Simulation summary

When n-type carriers in 8H-SiC is calculated with HSE06+SOC, the Seebeck coefficient at 600 K and a carrier concentration of 1e+18 cm⁻³ is -577 μV K⁻¹, the Seebeck coefficient at 600 K and a carrier concentration of 1e+19 cm⁻³ is -380 μV K⁻¹, the Seebeck coefficient at 600 K and a carrier concentration of 1e+20 cm⁻³ is -196 μV K⁻¹ and the Seebeck coefficient at 600 K and a carrier concentration of 1e+21 cm⁻³ is -58 μV K⁻¹.
We ran r²SCAN+SOC on n-type carriers in β-NaFeO2-type MgSiN2 and found that its Seebeck coefficient at 600 K and a carrier concentration of 1e+18 cm⁻³ is -454 μV K⁻¹, its Seebeck coefficient at 600 K and a carrier concentration of 1e+19 cm⁻³ is -260 μV K⁻¹ and its Seebeck coefficient at 600 K and a carrier concentration of 1e+20 cm⁻³ is -97 μV K⁻¹.